DFT results

## CaBi2O6 in P-31m, (11-20) surface, 5.5 Å film
DFT (LDA) results
remark: doubtful: it includes the strain energy of another functional's geometry
E_surf: 1.23 J/m2

## CoW in R-3m, (11-20) surface, 6.7 Å slab
DFT-HSE06 results
remark: doubtful: it includes the strain energy of another functional's geometry
E_surf: 3.00 J/m2

## Ca5Pd4Rh in P4/mmm, (110) surface, 9.9 Å slab
DFT-PBEsol results
E_surf: 0.89 J/m2

## CsCl-type LaTl, (110) surface, 8.3 Å slab
DFT-PBEsol results
E_surf: 0.86 J/m2

## NbSi in P2_13, (001) surface, 10.0 Å slab
optB88-vdW results
remark: doubtful: it includes the strain energy of another functional's geometry
E_surf: 2.07 J/m2

## KScSe2 in R3m, (11-20) surface, 13.8 Å slab
mBEEF results
remark: doubtful: it includes the strain energy of another functional's geometry
E_surf: 0.49 J/m2

## AlAs2Ga2P in Imm2, (010) surface, 5.9 Å slab
PET-OMat-S (machine-learned potential) results
E_surf: 0.70 J/m2

## In2Rh in Fm-3m, (111) surface, 10.9 Å slab
DFT-HSE06 results
remark: doubtful: it includes the strain energy of another functional's geometry
E_surf: 0.87 J/m2

## cadmium hexafluorozirconate (CdZrF6) in Fm-3m, (001) surface, 8.4 Å slab
r²SCAN+rVV10 results
E_surf: 0.35 J/m2

## CsScS2 in R3m, (11-20) surface, 17.2 Å film
DFT-HSE06 results
E_surf: 0.34 J/m2

## Ag5Cu4 in I4/mmm, (110) surface, 8.0 Å slab
MACE-MPA-0 (machine-learned potential) results
E_surf: 0.95 J/m2

## HfSc2Zn6 in P6/mmm, (10-10) surface, 12.9 Å slab
r²SCAN+SOC results
E_surf: 1.66 J/m2